Computed values

O12 Ra4 Sn1 Ti2 Zr1 (R-3m, #166) (start: r²SCAN, carriers: holes) was studied in G0W0@r²SCAN, where its assured hole density-of-states effective mass (G0W0) equals 1.62 m_0, its G0W0 Fermi surface complexity factor for holes equals 2.0 and its assured hole Fermi-surface complexity factor Nv*K* at the G₀W₀ level equals 2.0.